ordered TiIn0.8Ga0.2(110) surface (space group P4/mmm), slab thickness = 8.3 Å by r²SCAN -> work function 4.15 eV
eta2-AlCu, neutral Cu vacancy (V_Cu) (site 1 of 3), 30-atom simulation cell by r²SCAN -> density of states within about 0.4 eV of the Fermi level 0.198 states/eV per atom
K3LaBr6(11-20) surface (space group R-3), slab thickness = 12.4 Å by PET-OMat-S (machine-learned potential) -> surface energy 0.18 J/m2
delta′-Ti2N(101) surface (space group I41/amd), slab thickness = 14.9 Å by HSE -> density of states within about 0.2 eV of the Fermi level 0.418 states/eV per atom
SiAsS (space group P-1) by rev-vdW-DF2 -> mean electron effective mass 0.43 m_e
SbAlTe3(001) surface (space group P-1), slab thickness = 21.5 Å by revTPSS (remark: doubtful: it includes the strain energy of another functional's geometry) -> surface energy 0.06 J/m2
V2WSi2, (100) film, about 10 Å thick (on the ordered crystal's own axes) by GGA-PBEsol -> lattice constant a 3.191 Å, lattice constant b 6.436 Å, mean distance to the nearest neighbour 2.426 Å, height between the outermost atoms 8.375 Å
MnNi3 (space group I4/mmm), (100) surface, 3.5 Å film by GGA-PBEsol (remark: not the ground state) -> mean distance to the nearest neighbour 2.375 Å, distance between the film's outermost nuclei 2.346 Å, shortest distance between two atoms 2.348 Å
Ti3Co5Al2 (space group P4/mmm), (110) surface, 8.2 Å film by GGA-PBEsol -> density of states within about 0.2 eV of the Fermi level 0.600 states/eV per atom, spin polarisation near the Fermi level 5.80 %, largest spin moment on one atom 0.205 μB
CaLa2ThN4 (space group I4/mmm), (100) surface, 12.8 Å film by HSE -> surface energy 0.69 J/m2
Sr2CuGa (space group R3m) by GGA-PBEsol -> volume 32.0 Å³/atom
ScMo2Al2In2 (space group Imm2) by HSE -> calculated band gap 0.00 eV
PdIrTe3(010) surface (space group Cmc21), slab thickness = 10.4 Å by BEEF-vdW -> work function 5.08 eV
fluorite-type PtAl2 (space group Fm-3m) by LAK -> density of states within about 0.4 eV of the Fermi level 0.372 states/eV per atom
ZnGa3Al12 (space group P4/mmm), neutral Al vacancy (V_Al) (site 4 of 5), 32-atom cell, chemical potentials of the pure elements by HSE (remark: doubtful: it includes the strain energy of another functional's geometry) -> formation energy 0.16 eV
K2Li2ThS4 (space group C2/m) by r²SCAN (remark: doubtful) -> mean electron effective mass 1.00 m_e
NbMo4SSe9 (space group Cm), sheet, 1 layer by r2SCAN+D3(BJ) (remark: doubtful) -> work function 5.61 eV
Co2Al3Si (space group Fd-3m), neutral Al antisite on the Si site (Al_Si), 24-atom cell, chemical potentials of the pure elements by HSE (remark: doubtful: it includes the strain energy of another functional's geometry) -> formation energy 0.06 eV
LaSe2(001) surface (space group P21/c), slab thickness = 4.2 Å by GGA-PBEsol -> surface energy 0.58 J/m2
Mg3Ag2Ga9 (space group C2/m), Pb substitutional on Ag (Pb_Ag), substitution level 1/4 by r²SCAN -> substitution energy 1.46 eV
Pt2PdNi3(11-20) surface (space group P3m1), slab thickness = 5.3 Å by GGA-PBEsol -> net magnetic moment 0.56 μB/atom
anorpiment (As2S3), Br substitutional on S (Br_S) (site 5 of 6), substitution level 1/24 by r2SCAN0 -> calculated widest gap near the Fermi level 2.433 eV, calculated gap between filled and empty levels 2.433 eV, net spin moment of the cell 1 μB, largest spin moment on one atom 0.317 μB; vs experiment: undoped As2S3 (amorphous, glass): band gap = 2.5 eV
C14 HfMn2 (space group P63/mmc), Zr substituting for Hf, 1 in 12 by MS1 (remark: doubtful: it includes the strain energy of another functional's geometry) -> substitution energy 5.61 eV
YScMn2CSi2 (space group Cm), Cu substitutional on Mn (Cu_Mn) (site 1 of 2), substitution level 1/8 by vdW-DF (remark: doubtful: it includes the strain energy of another functional's geometry) -> substitution energy 1.01 eV